LAK ΔSCF on r2SCAN geometries gives a Mo atom (bonded to 1 N at 2.14 Å, 8 Mo at 2.58 to 3.19 Å and 1 Si at 2.58 Å; bonded to the added N; in the electrode's outer plane) at N on O's site (1.5 Å outside the electrode's outer plane) in a stack of Mo(110)/a-SiO2/Mo(110) stack with 1.8 extra O atoms per nm² (remark: atoms' shifts narrowly missed their lab check; one small model of the interface; the stack has a lower, rebuilt form) a Mo 3d core-level shift (CLS) referenced to the same atom in the defect-free cell of -0.14 eV. PBEsol ΔSCF on HSE06+D3(BJ) geometries predicts that a Mo atom (bonded to 5 S at 2.38 to 2.39 Å and 1 Cl at 2.45 Å; bonded to the added Cl; 3.1 Å into the monolayer MoS2 from the other interface) at Cl on S's site with added H (charge +2; 0.6 Å into the monolayer MoS2 from the interface) in a stack of amorphous HfO2 on monolayer MoS2 (remark: atoms' shifts narrowly missed their lab check; one small model of the interface) has a Mo 3d XPS shift relative to the mean line of pristine monolayer MoS2 of 0.53 eV, an initial-state part of the Mo 3d shift (relative to the mean line inside the monolayer MoS2 without the defect) of 0.63 eV and a final-state (screening) part of the Mo 3d shift (relative to the mean line inside the monolayer MoS2 without the defect) of -0.10 eV.